When intermetallic ScZrCo in Cm is calculated with r²SCAN, the number of electrons in occupied 3d states per Sc atom is 1.9, the normalized first moment of the occupied Sc 3d projected density of states about E$_{F}$ is -1.56 eV, the number of electrons in occupied 4d states per Zr atom is 3.2, the normalized first moment of the occupied Zr 4d projected density of states about E$_{F}$ is -1.77 eV, the number of electrons in occupied 3d states per Co atom is 7.9 and the normalized first moment of the occupied Co 3d projected density of states about E$_{F}$ is -2.08 eV.